{"formula": "Co2TaTiSi2", "sg": "Amm2", "xc": "PBEsol", "formation energy per atom [eV atom⁻¹]": -0.42}
{"formula": "NbV4C4", "sg": "I4/m", "xc": "WC", "remark": "doubtful: it includes the strain energy of another functional's geometry", "formation energy per atom [eV atom⁻¹]": -0.60}
{"formula": "RhSr2", "sg": "Fm-3m", "xc": "N12", "formation energy per atom [eV atom⁻¹]": 0.11}
{"formula": "Nb3Mo2N5", "sg": "P-6m2", "xc": "LDA", "remark": "doubtful: it includes the strain energy of another functional's geometry", "formation energy per atom [eV atom⁻¹]": -1.22}
{"formula": "LaIrGe2Sn", "sg": "I4mm", "xc": "rev-vdW-DF2", "formation energy per atom [eV atom⁻¹]": -0.54}
{"formula": "Cu4MgTe2Se3", "sg": "P1", "xc": "PET-OMat-S (machine-learned potential)", "formation energy per atom [eV atom⁻¹]": -0.24}
{"formula": "ZnRuBaGe2", "sg": "I-4m2", "xc": "LDA", "formation energy per atom [eV atom⁻¹]": -0.33}
{"formula": "AlGaInSb3", "sg": "Pmm2", "xc": "PBEsol", "formation energy per atom [eV atom⁻¹]": -0.09}
{"formula": "AgZn2InO4", "sg": "I-42m", "xc": "SevenNet-0 (machine-learned potential)", "formation energy per atom [eV atom⁻¹]": -1.15}
{"formula": "CrWN", "sg": "P4/nmm", "xc": "RPA@r2SCAN", "formation energy per atom [eV atom⁻¹]": -0.17}
{"formula": "Sr4P3N", "sg": "Cm", "xc": "r2SCAN", "formation energy per atom [eV atom⁻¹]": -0.93}
{"formula": "PdZn4Sr", "sg": "P-6m2", "xc": "r2SCAN", "formation energy per atom [eV atom⁻¹]": -0.37}
{"formula": "InAl2B2As5", "sg": "Cm", "xc": "HSE06", "formation energy per atom [eV atom⁻¹]": -0.17}
{"formula": "ordered HfSe0.5S0.5", "sg": "Imma", "xc": "BEEF-vdW", "formation energy per atom [eV atom⁻¹]": -1.13}
{"formula": "ordered AlAs0.25P0.75", "sg": "Amm2", "xc": "LDA", "remark": "doubtful: it includes the strain energy of another functional's geometry", "formation energy per atom [eV atom⁻¹]": -0.57}
{"formula": "spinel In2MgSe4", "xc": "r2SCAN+D3(BJ)-ATM", "formation energy per atom [eV atom⁻¹]": -0.91}
{"formula": "W3IrO8", "sg": "Immm", "xc": "TPSS", "remark": "doubtful: it includes the strain energy of another functional's geometry", "formation energy per atom [eV atom⁻¹]": -1.53}
{"formula": "Ga2V5ZrN2", "sg": "Amm2", "xc": "PET-MAD-S 1.6 (machine-learned potential)", "formation energy per atom [eV atom⁻¹]": -0.80}
{"formula": "W6TaTi", "sg": "Amm2", "xc": "HSE06", "formation energy per atom [eV atom⁻¹]": -0.05}
{"formula": "ZnBe2SSe2", "sg": "Cmc21", "xc": "WC", "remark": "doubtful: it includes the strain energy of another functional's geometry", "formation energy per atom [eV atom⁻¹]": -0.84}
{"formula": "Bi3Ca4K4As", "sg": "I4mm", "xc": "AM05", "remark": "doubtful: it includes the strain energy of another functional's geometry", "formation energy per atom [eV atom⁻¹]": -0.77}
{"formula": "Sn2Cd2SSe3", "sg": "P3m1", "xc": "PBEsol", "formation energy per atom [eV atom⁻¹]": -0.36}
{"formula": "SiWCN", "sg": "P3m1", "xc": "PBEsol", "formation energy per atom [eV atom⁻¹]": -0.11}
{"formula": "PdSnF6", "sg": "R-3", "xc": "mBEEF", "formation energy per atom [eV atom⁻¹]": -2.09}